{"compound": "cubic HfC", "space_group": "Fm3̄m", "system": "palladium diffusing by the vacancy mechanism, at a Hf lattice site with a paired Hf vacancy, rich limits bounded by the pure elements or by spontaneously forming vacancies, no competing compounds included", "method": "PBEsol on r²SCAN geometries", "remark": "the same calculation in r2SCAN missed its lab check; a lower path may be missing; diffusion in real samples may be far faster", "activation energy of diffusion with equilibrium vacancies, Hf-rich [eV]": 11.35, "activation energy of diffusion with equilibrium vacancies, C-rich [eV]": 10.13}
{"compound": "hexagonal V₂AlC", "space_group": "P6₃/mmc", "system": "manganese diffusing by the vacancy mechanism, substitutional on the Al site, paired with V_Al", "method": "optB86b-vdW on r²SCAN geometries", "remark": "the same calculation in r2SCAN missed its lab check; diffusion in real samples may be far faster", "activation energy for diffusion including the vacancy formation energy relative to bulk aluminum [eV]": 3.83}